With RPBE, we obtain for the (010) surface of SrIrSn2 (Cmcm) (slab: large) a *HCOO adsorption energy ΔE from RPBE of -2.80 eV.
Calculations on the calcium tungsten hydride Ca2WH6 (#166) with r2SCAN yield a magnetization M of 0.22 μ_B/atom.